Relaxed structures from a DFT study of Sc on Al's site at the threading mixed (a+c) dislocation in AlN (P63mc)

They can include metastable forms and reference structures, such as a clean host or a free molecule. Learned potentials proposed many of the starting structures, and made any amorphous part.

The defect in the dipole's cell (Al335N336Sc, charge -1, net moment 1 μB), relaxed in r2SCAN:
672
Lattice="18.421 -18.8895 1.8583 18.7425 18.8895 -2.6399 0 0 9.9566" pbc="T T T"
N 16.734 11.716 -1.466
N 22.902 11.655 -1.536
Al 27.492 7.227 -1.393
N 19.843 11.699 -1.414
Al 25.941 9.849 -1.258
N 15.498 14.42 -1.274
N 21.587 14.377 -1.261
Al 13.491 9.961 -1.184
N 18.53 14.428 -1.207
Al 24.437 7.205 -1.073
Al 26.072 4.573 -1.038
Al 15.108 7.213 -1.011
Al 22.878 9.871 -0.992
Al 24.468 12.518 -1.008
Al 18.261 7.216 -0.887
Al 21.368 7.203 -0.908
Al 16.661 9.913 -0.94
Al 19.788 9.898 -0.886
Al 15.179 12.631 -0.904
N 20.415 17.105 -0.947
N 17.333 17.171 -0.914
Al 27.881 2.018 -0.773
Al 16.833 4.522 -0.804
Al 19.958 4.521 -0.773
Al 23.038 4.518 -0.843
Al 18.309 12.608 -0.778
Al 21.413 12.572 -0.809
Al 31.387 1.289 -0.669
Al 24.841 1.845 -0.683
Al 34.531 1.044 -0.594
Al 18.677 1.824 -0.585
Al 21.764 1.82 -0.61
Al 29.604 -0.514 -0.543
Al 17.004 15.338 -0.534
Al 20.102 15.29 -0.546
Al 26.659 -0.814 -0.419
N 31.874 4.681 -0.268
Al 18.923 18.018 -0.243
Al 9.447 0.454 -0.071
Al 33.42 3.725 -0.066
Al 28.581 -3.496 -0.012
N 7.098 4.409 -0.018
Al 6.562 0.778 0.061
Al 3.509 0.87 0.077
Al 13.179 -3.683 0.241
N 8.832 7.085 0.284
Al 30.295 -6.148 0.409
Al 5.435 3.536 0.392
N 29.007 4.614 0.362
N 10.396 9.892 0.41
N 10.378 4.265 0.472
N 27.448 7.237 0.486
N 8.727 -4.673 0.644
Al 8.625 3.432 0.599
N 11.966 7.112 0.633
N 25.903 9.875 0.626
Al 11.769 -6.377 0.72
Al 7.194 6.202 0.691
N 13.517 9.948 0.736
N 7.178 -7.282 0.803
Sc 32.095 -3.458 0.751
Al 30.579 3.818 0.785
N 26.06 4.552 0.844
N 24.419 7.207 0.814
Al 29.028 6.378 0.909
N 15.126 7.199 0.902
N 22.855 9.887 0.9
N 24.418 12.557 0.88
Al 10.258 -9.027 0.991
Al 10.279 -3.88 1.012
N 32.705 -1.427 0.967
N 13.678 4.412 0.955
Al 10.365 6.123 1.027
N 18.27 7.213 1.018
N 21.367 7.202 0.988
N 16.665 9.932 0.969
N 19.782 9.908 1.014
N 15.153 12.676 1.004
N 27.925 1.941 1.114
N 16.853 4.5 1.104
N 19.973 4.509 1.128
N 23.046 4.507 1.05
Al 27.476 8.995 1.054
N 18.29 12.626 1.125
N 21.379 12.599 1.088
Al 8.749 -6.421 1.215
N 5.837 -4.581 1.179
N 31.382 1.467 1.227
N 24.863 1.82 1.216
Al 11.935 8.976 1.164
N 29.589 -0.557 1.338
N 34.521 1.079 1.311
N 12.502 1.612 1.325
N 15.605 1.766 1.309
N 18.698 1.805 1.317
N 21.784 1.804 1.29
Al 25.987 6.338 1.319
Al 13.506 11.797 1.322
Al 27.633 3.734 1.403
Al 13.556 6.264 1.405
Al 15.07 9.036 1.448
Al 24.411 8.981 1.381
N 20.036 15.327 1.352
N 16.922 15.369 1.365
N 7.805 -1.973 1.506
N 20.514 -0.904 1.521
N 23.595 -0.9 1.497
N 26.665 -0.844 1.476
Al 12.161 3.443 1.533
Al 22.93 6.305 1.548
N 4.743 -1.837 1.619
N 11.321 -1.334 1.634
N 14.35 -0.994 1.635
N 17.433 -0.915 1.564
Al 24.618 3.628 1.64
Al 16.711 6.323 1.591
Al 19.838 6.316 1.634
Al 18.218 9.022 1.586
Al 21.332 8.992 1.56
Al 16.685 11.744 1.615
Al 22.913 11.651 1.553
N 22.33 -14.388 1.716
N 19.219 -14.328 1.74
Al 7.395 -3.754 1.74
N 19.231 -3.611 1.746
N 22.32 -3.616 1.713
Al 34.294 -0.761 1.682
Al 15.321 3.588 1.711
Al 21.548 3.613 1.749
Al 19.827 11.693 1.664
Al 15.211 14.508 1.722
N 18.869 18.06 1.653
N 25.44 -3.594 1.755
Al 31.347 -0.49 1.8
N 9.419 0.484 1.792
Al 18.449 3.619 1.77
N 33.392 3.808 1.805
Al 21.553 14.358 1.821
N 16.162 -14.257 1.907
N 20.933 -11.685 1.874
N 24.077 -11.742 1.922
N 22.542 -9.023 1.922
N 20.928 -6.316 1.864
N 24.048 -6.326 1.886
N 16.168 -3.631 1.864
N 28.631 -3.491 1.893
Al 23.367 0.916 1.925
Al 26.463 0.982 1.865
Al 29.543 1.33 1.902
Al 18.451 14.401 1.855
Al 18.86 -17.964 1.971
N 17.838 -11.639 1.984
N 19.427 -8.99 1.959
N 25.683 -9.04 2.028
N 17.837 -6.306 1.961
N 27.194 -6.277 2.033
Al 4.412 -3.646 1.997
N 6.569 0.816 1.951
Al 14.128 0.837 2.007
N 3.524 0.898 1.975
Al 17.195 0.902 1.986
Al 20.277 0.909 1.966
N 16.342 -8.977 2.14
N 13.153 -3.759 2.107
Al 28.296 -1.658 2.145
Al 33.034 2.029 2.052
Al 20.372 17.078 2.124
Al 20.739 -15.293 2.226
N 14.776 -6.341 2.192
Al 19.011 -1.799 2.201
Al 22.093 -1.799 2.166
Al 25.187 -1.768 2.163
Al 11.178 0.523 2.177
Al 17.287 17.131 2.152
Al 17.677 -15.239 2.318
N 14.77 -11.604 2.268
N 30.395 -6.159 2.335
Al 15.944 -1.822 2.281
Al 9.49 -1.483 2.337
Al 6.354 -1.019 2.289
N 5.456 3.569 2.299
Al 22.474 -12.619 2.424
Al 20.8 -4.506 2.364
Al 23.909 -4.501 2.369
Al 12.9 -1.969 2.399
Al 3.258 -0.923 2.354
Al 19.377 -12.576 2.461
Al 20.98 -9.902 2.509
Al 24.098 -9.935 2.54
N 13.267 -8.974 2.463
Al 19.399 -7.198 2.521
Al 22.496 -7.214 2.477
Al 17.734 -4.504 2.451
Al 27.08 -4.426 2.475
N 8.64 3.435 2.491
Al 17.9 -9.876 2.626
Al 25.633 -7.204 2.563
N 11.717 -6.346 2.598
N 30.429 3.738 2.561
N 7.216 6.213 2.6
Al 16.321 -12.528 2.661
N 11.727 -11.601 2.69
Al 27.239 -9.957 2.72
Al 16.343 -7.202 2.698
Al 14.718 -4.552 2.658
Al 8.198 1.594 2.652
Al 5.118 1.741 2.664
Al 2.038 1.803 2.677
Al 28.79 -7.131 2.788
N 10.151 -3.664 2.782
N 28.958 6.362 2.79
N 8.83 8.902 2.776
Al 14.84 -9.854 2.895
N 10.207 -9.001 2.871
Al 31.967 4.628 2.851
N 10.419 6.118 2.95
N 27.426 8.977 2.938
Al 13.297 -7.212 3.021
Al 30.369 -4.336 3.006
N 32.125 -3.415 2.989
Al 7.099 4.369 3.045
Al 13.297 -12.487 3.065
N 8.693 -6.366 3.094
Al 11.708 -4.559 3.113
N 11.972 8.952 3.082
N 25.931 6.309 3.206
N 13.534 11.802 3.24
Al 11.789 -9.861 3.283
N 27.529 3.668 3.269
N 13.587 6.243 3.315
Al 8.799 7.072 3.345
N 24.373 8.965 3.27
N 12.144 3.449 3.426
N 22.889 6.282 3.443
N 15.092 9.03 3.359
N 22.899 11.656 3.443
Al 10.265 -7.255 3.463
N 24.551 3.59 3.532
Al 29.096 4.617 3.478
N 16.71 6.307 3.497
N 19.814 6.3 3.534
N 18.218 9.023 3.489
N 21.314 8.985 3.457
Al 10.356 9.874 3.473
N 16.701 11.772 3.524
N 7.292 -3.668 3.606
N 34.219 -0.766 3.569
N 15.301 3.565 3.617
N 21.5 3.583 3.648
Al 10.418 4.294 3.556
Al 27.49 7.23 3.586
N 19.835 11.704 3.565
N 31.31 -0.532 3.671
N 18.415 3.593 3.674
Al 11.949 7.127 3.694
Al 25.94 9.85 3.72
N 21.578 14.378 3.714
N 15.312 14.59 3.711
Al 8.843 -4.631 3.763
N 23.314 0.88 3.827
N 26.413 0.945 3.767
N 29.51 1.285 3.787
Al 13.492 9.965 3.801
N 18.502 14.43 3.756
N 18.868 -17.937 3.872
Al 7.224 -7.265 3.9
N 4.339 -3.599 3.888
N 14.101 0.801 3.902
N 17.158 0.868 3.885
N 20.232 0.876 3.867
N 33.016 2.057 3.928
Al 26.07 4.573 3.941
Al 24.436 7.205 3.905
N 28.23 -1.706 4.048
Al 32.604 -1.727 4.048
Al 13.655 4.458 4.016
Al 15.109 7.217 3.967
Al 16.647 9.943 4.032
Al 22.876 9.872 3.986
Al 24.466 12.519 3.97
N 20.41 17.108 4.025
N 20.753 -15.267 4.128
N 18.966 -1.833 4.099
N 22.046 -1.832 4.067
N 25.135 -1.802 4.065
N 11.158 0.552 4.052
Al 23.036 4.519 4.135
Al 18.256 7.225 4.09
Al 21.367 7.205 4.07
Al 19.785 9.902 4.092
Al 15.128 12.722 4.054
N 17.335 17.186 4.053
N 17.678 -15.209 4.212
N 15.901 -1.861 4.177
N 9.432 -1.379 4.238
N 6.295 -0.964 4.191
Al 27.883 2.015 4.204
Al 16.832 4.524 4.174
Al 19.956 4.524 4.205
Al 18.303 12.616 4.204
Al 21.411 12.573 4.169
N 22.482 -12.599 4.326
Al 5.843 -4.601 4.277
N 17.686 -4.533 4.344
N 20.758 -4.531 4.263
N 23.859 -4.529 4.272
N 12.88 -2.024 4.277
N 3.201 -0.876 4.253
Al 31.385 1.25 4.312
Al 24.838 1.846 4.296
N 19.373 -12.556 4.356
N 20.969 -9.897 4.408
N 24.1 -9.937 4.446
N 19.369 -7.209 4.417
N 22.476 -7.226 4.38
N 26.977 -4.471 4.379
Al 34.479 0.988 4.352
Al 12.504 1.681 4.396
Al 15.589 1.798 4.383
Al 18.676 1.825 4.393
Al 21.762 1.821 4.368
Al 20.096 15.292 4.425
Al 17.007 15.362 4.417
N 16.305 -12.502 4.546
N 17.876 -9.869 4.518
N 25.621 -7.23 4.472
N 14.654 -4.587 4.541
Al 29.571 -0.531 4.45
N 8.146 1.657 4.543
Al 17.386 -17.018 4.606
N 16.298 -7.214 4.586
Al 7.748 -2.046 4.605
Al 17.417 -0.89 4.641
Al 20.494 -0.886 4.599
Al 23.571 -0.879 4.576
Al 26.643 -0.816 4.556
N 1.991 1.846 4.576
N 5.076 1.787 4.563
N 28.771 -7.222 4.697
N 30.004 -4.497 4.749
Al 4.705 -1.868 4.696
Al 11.291 -1.213 4.729
Al 14.337 -0.95 4.711
N 31.887 4.683 4.715
Al 18.929 18.023 4.739
Al 19.252 -14.366 4.825
Al 22.347 -14.419 4.79
N 14.802 -9.855 4.78
Al 19.217 -3.593 4.826
Al 22.293 -3.6 4.788
Al 25.386 -3.574 4.822
N 13.256 -12.485 4.943
N 13.239 -7.237 4.905
Al 20.921 -6.305 4.942
Al 16.168 -3.605 4.95
Al 9.445 0.454 4.908
Al 33.421 3.704 4.911
Al 16.218 -14.3 5.001
Al 24.071 -11.755 4.991
Al 20.947 -11.699 4.953
Al 19.438 -8.988 5.041
Al 22.537 -9.021 4.997
Al 17.844 -6.293 5.045
Al 24.028 -6.312 4.957
N 11.623 -4.637 4.981
Al 28.506 -3.511 4.979
Al 6.558 0.777 5.039
N 7.095 4.406 4.96
Al 17.873 -11.655 5.071
Al 25.663 -9.04 5.093
Al 27.165 -6.265 5.09
Al 3.5 0.868 5.055
N 11.742 -9.878 5.164
Al 16.37 -8.975 5.229
Al 13.179 -3.682 5.219
N 10.207 -7.284 5.342
Al 14.798 -6.321 5.286
N 29.001 4.623 5.338
N 8.828 7.078 5.262
Al 14.828 -11.622 5.361
Al 30.279 -6.187 5.417
Al 5.432 3.534 5.37
N 10.383 9.87 5.39
N 10.378 4.263 5.45
N 27.447 7.24 5.466
Al 13.311 -8.987 5.557
N 8.726 -4.672 5.623
Al 8.623 3.431 5.577
N 11.967 7.111 5.612
N 25.904 9.874 5.605
Al 11.769 -6.377 5.698
Al 30.577 3.834 5.743
Al 7.191 6.198 5.67
N 13.522 9.956 5.719
Al 11.787 -11.627 5.788
N 7.177 -7.281 5.781
N 26.058 4.553 5.822
N 24.418 7.207 5.792
N 13.679 4.412 5.933
Al 29.027 6.383 5.889
N 15.126 7.2 5.881
N 16.666 9.932 5.939
N 22.856 9.885 5.878
N 24.422 12.556 5.858
Al 10.257 -9.026 5.969
Al 10.279 -3.88 5.989
N 32.675 -1.541 5.99
N 23.045 4.507 6.028
Al 10.365 6.122 6.005
N 18.269 7.213 5.994
N 21.367 7.201 5.966
Al 27.477 8.996 6.033
N 19.784 9.906 5.992
N 15.175 12.721 5.969
N 27.926 1.945 6.089
N 16.853 4.5 6.082
N 19.973 4.509 6.105
Al 11.937 8.976 6.141
N 18.304 12.63 6.11
N 21.386 12.597 6.066
Al 8.748 -6.421 6.193
N 5.834 -4.58 6.157
N 31.394 1.435 6.205
N 24.861 1.821 6.195
N 29.558 -0.55 6.328
N 34.502 1.082 6.253
N 12.502 1.612 6.303
N 15.604 1.766 6.287
N 18.697 1.805 6.296
N 21.783 1.804 6.268
Al 25.987 6.339 6.297
Al 13.511 11.818 6.294
N 20.085 15.331 6.323
N 17.07 15.398 6.317
Al 27.632 3.737 6.38
Al 13.557 6.263 6.383
Al 15.072 9.037 6.425
Al 24.412 8.98 6.359
N 17.333 -16.987 6.498
N 7.803 -1.973 6.484
N 17.432 -0.915 6.542
N 20.511 -0.904 6.499
N 23.588 -0.899 6.476
N 26.649 -0.843 6.453
Al 12.16 3.443 6.511
Al 22.93 6.304 6.526
Al 21.334 8.99 6.539
Al 22.918 11.648 6.531
Al 32.422 -3.294 6.58
N 4.74 -1.836 6.596
N 11.32 -1.334 6.612
N 14.349 -0.994 6.613
Al 34.308 -0.746 6.627
Al 24.617 3.629 6.619
Al 16.712 6.323 6.569
Al 19.838 6.315 6.612
Al 18.22 9.019 6.561
Al 16.696 11.733 6.58
Al 19.837 11.687 6.644
N 18.915 18.072 6.636
N 22.325 -14.391 6.694
N 19.212 -14.336 6.719
Al 7.393 -3.753 6.718
N 19.227 -3.611 6.724
N 22.31 -3.616 6.691
N 25.408 -3.595 6.731
Al 15.32 3.588 6.689
Al 18.448 3.619 6.749
Al 21.548 3.613 6.727
N 20.925 -6.317 6.843
N 16.167 -3.631 6.842
Al 31.323 -0.498 6.752
N 9.418 0.485 6.77
Al 26.463 0.986 6.841
N 33.393 3.798 6.784
Al 18.531 14.403 6.846
Al 21.581 14.355 6.8
Al 15.501 14.479 6.813
Al 18.84 -17.975 6.949
N 16.158 -14.265 6.884
N 20.931 -11.688 6.852
N 24.075 -11.746 6.9
N 19.425 -8.991 6.937
N 22.539 -9.025 6.9
N 17.836 -6.306 6.939
N 24.039 -6.327 6.864
N 28.518 -3.49 6.887
N 6.568 0.817 6.929
Al 20.276 0.909 6.945
Al 23.365 0.917 6.904
Al 29.549 1.345 6.886
N 17.836 -11.642 6.962
N 25.679 -9.046 7.005
N 27.178 -6.285 7.007
Al 4.409 -3.645 6.973
Al 14.127 0.837 6.985
N 3.521 0.899 6.952
Al 17.194 0.902 6.964
Al 33.035 2.019 7.037
N 16.342 -8.977 7.118
N 13.153 -3.759 7.085
Al 22.088 -1.799 7.145
Al 25.176 -1.768 7.143
Al 28.269 -1.648 7.131
Al 20.402 17.079 7.107
Al 17.347 17.152 7.136
Al 20.734 -15.297 7.204
N 14.772 -11.604 7.245
N 14.777 -6.341 7.17
Al 19.009 -1.799 7.18
Al 11.178 0.523 7.155
Al 17.667 -15.255 7.292
N 30.334 -6.234 7.33
Al 20.794 -4.507 7.343
Al 23.891 -4.504 7.349
Al 15.943 -1.822 7.26
Al 9.489 -1.483 7.315
Al 6.354 -1.019 7.266
Al 3.258 -0.922 7.33
N 5.455 3.569 7.277
Al 19.374 -12.58 7.439
Al 22.471 -12.621 7.402
N 13.268 -8.975 7.441
Al 17.732 -4.504 7.43
Al 12.899 -1.969 7.377
Al 20.978 -9.905 7.487
Al 24.095 -9.939 7.518
Al 19.397 -7.2 7.5
Al 22.491 -7.217 7.456
Al 25.621 -7.212 7.536
Al 27.013 -4.44 7.461
N 8.639 3.436 7.468
N 30.431 3.721 7.519
Al 16.32 -12.535 7.638
Al 17.899 -9.878 7.605
N 11.718 -6.346 7.576
Al 14.717 -4.552 7.636
Al 8.197 1.595 7.63
Al 5.117 1.741 7.643
N 7.217 6.215 7.579
N 11.73 -11.602 7.668
Al 27.23 -9.97 7.7
Al 16.342 -7.202 7.677
Al 30.145 -4.366 7.7
Al 2.036 1.805 7.655
N 10.208 -9.001 7.849
Al 28.754 -7.172 7.771
N 10.154 -3.664 7.759
Al 31.966 4.62 7.822
N 28.962 6.356 7.77
Al 14.842 -9.855 7.873
N 10.418 6.119 7.927
N 27.428 8.974 7.917
Al 13.301 -12.486 8.044
Al 13.298 -7.212 8
Al 7.099 4.371 8.024
N 8.695 -6.367 8.071
Al 11.71 -4.559 8.091
N 11.971 8.956 8.058
N 27.531 3.669 8.247
N 25.932 6.309 8.184
N 24.375 8.964 8.248
N 13.546 11.805 8.209
Al 11.79 -9.861 8.261
N 13.586 6.243 8.293
Al 8.801 7.077 8.325
N 15.094 9.024 8.337
Al 10.267 -7.255 8.441
N 32.59 -3.186 8.437
N 12.143 3.449 8.404
N 22.891 6.28 8.421
N 21.317 8.983 8.435
N 34.363 -0.643 8.512
N 24.553 3.59 8.511
Al 10.418 4.295 8.534
Al 29.105 4.607 8.457
N 16.71 6.305 8.476
N 19.817 6.295 8.512
N 18.228 9.007 8.465
Al 10.362 9.888 8.457
N 7.299 -3.668 8.583
N 31.346 -0.474 8.613
N 15.3 3.564 8.596
N 21.502 3.581 8.626
Al 8.848 -4.631 8.739
N 26.417 0.945 8.744
N 18.416 3.592 8.653
Al 11.948 7.129 8.672
N 20.233 0.875 8.845
N 23.317 0.879 8.805
N 29.513 1.304 8.771
N 18.863 -17.934 8.85
Al 7.227 -7.266 8.878
N 4.356 -3.599 8.864
N 14.101 0.801 8.881
N 17.159 0.867 8.863
N 33.038 2.072 8.922
N 22.052 -1.832 9.046
N 25.15 -1.803 9.046
N 28.257 -1.691 9.03
N 11.16 0.552 9.029
Al 13.654 4.458 8.994
N 20.752 -15.266 9.105
N 18.969 -1.833 9.078
Al 32.795 -1.442 9.052
N 17.675 -15.211 9.185
N 20.763 -4.53 9.242
N 15.902 -1.861 9.156
N 9.435 -1.379 9.216
N 6.303 -0.964 9.168
N 3.22 -0.873 9.23
N 19.372 -12.557 9.334
N 22.482 -12.598 9.304
Al 5.854 -4.603 9.255
N 17.688 -4.533 9.322
N 23.876 -4.526 9.255
N 12.881 -2.025 9.255
N 20.969 -9.897 9.386
N 24.101 -9.935 9.425
N 19.37 -7.209 9.395
N 22.478 -7.225 9.359
N 25.624 -7.226 9.449
N 27.024 -4.468 9.371
Al 12.504 1.681 9.374
Al 15.589 1.798 9.362
N 16.304 -12.505 9.524
N 17.876 -9.869 9.496
N 14.654 -4.588 9.52
N 8.15 1.659 9.521
N 5.083 1.79 9.541
Al 17.376 -17.02 9.575
N 27.254 -9.979 9.616
N 16.298 -7.214 9.565
N 30.193 -4.383 9.613
Al 7.753 -2.047 9.584
Al 17.418 -0.891 9.62
Al 20.497 -0.887 9.577
Al 23.58 -0.881 9.555
N 2.006 1.852 9.553
N 28.778 -7.189 9.687
Al 4.717 -1.869 9.675
Al 11.292 -1.213 9.708
Al 14.338 -0.95 9.689
Al 19.25 -14.367 9.801
Al 22.347 -14.418 9.769
N 14.802 -9.857 9.758
Al 19.22 -3.594 9.804
Al 22.302 -3.6 9.768
Al 25.411 -3.572 9.809
N 13.257 -12.49 9.921
Al 20.946 -11.699 9.931
N 13.24 -7.238 9.883
Al 20.922 -6.304 9.921
Al 24.03 -6.312 9.937
Al 16.169 -3.606 9.928
Al 16.217 -14.303 9.978
Al 24.071 -11.753 9.97
Al 17.872 -11.656 10.049
Al 19.438 -8.989 10.019
Al 22.537 -9.02 9.975
Al 17.844 -6.293 10.023
N 11.623 -4.638 9.959
N 11.742 -9.88 10.142
Al 25.663 -9.038 10.074
Al 27.159 -6.263 10.081
Al 16.37 -8.976 10.208
Al 14.828 -11.625 10.34
N 10.208 -7.285 10.32
Al 14.798 -6.321 10.265
Al 13.311 -8.988 10.536
Al 11.789 -11.629 10.768
N 17.363 -16.958 11.475
